DFT results

r²SCAN predicts that PmCeLi₂Se₄ (P2/m, No. 10) has a net moment μ_net not counting the promethium 4f electrons of 0.00 μB per formula unit.

r²SCAN+U predicts that CePmCl5 (P21/m) has a net moment μ_net not counting the promethium 4f electrons of 2 μB per formula unit and a magnetization μ0M (Pm-4f moments not included) of 0.12 T.